First-principles data

## c-BN, nickel at the boron position, charge -1, spin 1, about Cs symmetry
DD-PBE0 on HSE06 geometries results
total spin population on the B atoms: 0.05 electrons
total spin population on the N atoms: 0.43 electrons
total spin population on the Ni atoms: 1.52 electrons